First-principles data

Calculations on Ba₂SmMoO₆ (P1̄, No. 2) with r2SCAN+U shifted to the HSE06 gap yield a RI at 589 nm (vibration direction 31° from a) of 2.26, a RI at 589 nm (vibration direction 60° from a) of 2.27 and an index of refraction at 13° to the b-axis for a wavelength of 589 nm of 2.31.

With DFT (r2SCAN), we obtain for RuPdCuGe (F4̄3m, No. 216) a Fermi-level density of states of 0.42 per eV per atom.

With DFT (r2SCAN), we obtain for Sc₃HfZn₂ (P4/mmm, No. 123) a theoretical band gap with SOC of 0.00 eV.

With r2SCAN shifted to the HSE06 gap, we obtain for Sr₂BeZrS₅ (Cmc2₁, No. 36) a refractive index n along [100] at λ = 589 nm of 2.71, a refractive index along the b axis at 589 nm of 2.67 and a real part of the refractive index for E ∥ c at 589 nm of 2.51.